First-principles data

Task: estimate the r²SCAN result for B6 Rh12 Y1 (No. 166).
Answer: unscreened intraband plasma energy 3.19 eV, lowest bare plasma energy over all polarisations 3.09 eV, lowest plasmon energy 20.48 eV, negative of the ratio of the real to the imaginary part of the permittivity at 633 nm 0.12, solar absorptance of an opaque sample 38 % and luminous transmittance of a 10 nm thick film 18 %

Task: estimate the r²SCAN result for Y3PdPt2In3 (P-62m).
Answer: unscreened intraband plasma energy 4.03 eV, lowest bare plasma energy over all polarisations 3.13 eV, solar absorptance of an opaque sample 46 %, luminous transmittance of a 10 nm thick film 24 % and absorptive part ε$_{2}$ of the interband dielectric function averaged from 800 to 2500 nm 23

Q: What does r²SCAN give for Rh4Pd5Si4 (I4/m)?
A: The unscreened intraband plasma energy is 3.37 eV, the lowest bare plasma energy over all polarisations is 3.18 eV, the lowest plasmon energy is 18.84 eV, the negative of the ratio of the real to the imaginary part of the permittivity at 633 nm is 0.13, the solar absorptance of an opaque sample is 40 % and the luminous transmittance of a 10 nm thick film is 26 %.

Q: What does r2SCAN+rVV10 give for Ir1 La3 S2 (No. 139)?
A: The unscreened intraband plasma energy is 3.83 eV, the lowest bare plasma energy over all polarisations is 2.84 eV, the lowest plasmon energy is 11.52 eV, the solar absorptance of an opaque sample is 60 %, the luminous transmittance of a 10 nm thick film is 55 % and the width of the energy range where the principal components of Re ε differ in sign is 0.00 eV.

Q: What does r²SCAN give for PtAuZn6 (R-3m)?
A: The unscreened intraband plasma energy is 8.64 eV, the lowest bare plasma energy over all polarisations is 8.51 eV, the lowest plasmon energy is 13.18 eV, the negative of the ratio of the real to the imaginary part of the permittivity at 633 nm is 0.58, the solar absorptance of an opaque sample is 25 % and the luminous transmittance of a 10 nm thick film is 23 %.

Q: What does r²SCAN give for Co1 Ga2 Ru1 (No. 123)?
A: The unscreened intraband plasma energy is 4.56 eV, the lowest plasmon energy is 20.23 eV, the negative of the ratio of the real to the imaginary part of the permittivity at 633 nm is 0.03, the solar absorptance of an opaque sample is 44 %, the luminous transmittance of a 10 nm thick film is 33 % and the absorptive part ε$_{2}$ of the interband dielectric function averaged from 800 to 2500 nm is 28.

Q: What does r²SCAN give for C2 Hf1 Ti1 (No. 166)?
A: The unscreened intraband plasma energy is 3.77 eV, the lowest plasmon energy is 22.23 eV, the solar absorptance of an opaque sample is 51 %, the luminous transmittance of a 10 nm thick film is 30 %, the width of the energy range where the principal components of Re ε differ in sign is 0.00 eV and the absorptive part ε$_{2}$ of the interband dielectric function averaged from 800 to 2500 nm is 25.

Q: What does r²SCAN give for As2 Ni4 Sb1 Sr1 (No. 123)?
A: The unscreened intraband plasma energy is 4.59 eV, the lowest bare plasma energy over all polarisations is 2.79 eV, the lowest plasmon energy is 15.67 eV, the negative of the ratio of the real to the imaginary part of the permittivity at 633 nm is 0.60, the solar absorptance of an opaque sample is 41 % and the luminous transmittance of a 10 nm thick film is 45 %.

Q: What does r²SCAN give for Rh1 Ta1 Ti2 (No. 123)?
A: The unscreened intraband plasma energy is 4.69 eV, the lowest bare plasma energy over all polarisations is 2.94 eV, the lowest plasmon energy is 13.77 eV, the negative of the ratio of the real to the imaginary part of the permittivity at 633 nm is 0.15, the solar absorptance of an opaque sample is 38 % and the luminous transmittance of a 10 nm thick film is 24 %.

Task: estimate the r²SCAN result for Cd2 Tm1 (No. 191).
Answer: unscreened intraband plasma energy 5.80 eV, lowest bare plasma energy over all polarisations 5.12 eV, lowest plasmon energy 7.64 eV, negative of the ratio of the real to the imaginary part of the permittivity at 633 nm 0.65, solar absorptance of an opaque sample 39 % and luminous transmittance of a 10 nm thick film 43 %

Q: What does r²SCAN give for B2 Ir2 Zn1 (No. 139)?
A: The unscreened intraband plasma energy is 2.96 eV, the lowest bare plasma energy over all polarisations is 1.16 eV, the lowest plasmon energy is 23.20 eV, the solar absorptance of an opaque sample is 52 %, the luminous transmittance of a 10 nm thick film is 36 % and the width of the energy range where the principal components of Re ε differ in sign is 0.00 eV.

Q: What does r²SCAN give for Ba3Pd4In4 (Immm)?
A: The unscreened intraband plasma energy is 3.35 eV, the lowest bare plasma energy over all polarisations is 2.86 eV, the lowest plasmon energy is 10.96 eV, the negative of the ratio of the real to the imaginary part of the permittivity at 633 nm is 0.19, the solar absorptance of an opaque sample is 45 % and the luminous transmittance of a 10 nm thick film is 34 %.